Simulation summary

With r²SCAN, we obtain for tetragonal MnFe6Co(1 0 3) surface (P4/mmm) an E_surf of 2.55 J/m2.